Calculated properties

At the RPBE//rev-vdW-DF2 level, *CCCCHO → *CCCCO + *H over Ru(10-11) shows an Ea from the adsorbed reactant of 0.70 eV.